Calculated properties

Task: estimate the GGA-PBEsol result for tetragonal Pt2Co (space group I41/amd).
Answer: lattice constant a 3.794 Å, lattice constant c 22.86 Å, density 18.13 g/cm³, mean distance to the nearest neighbour 2.627 Å and shortest distance between two atoms 2.591 Å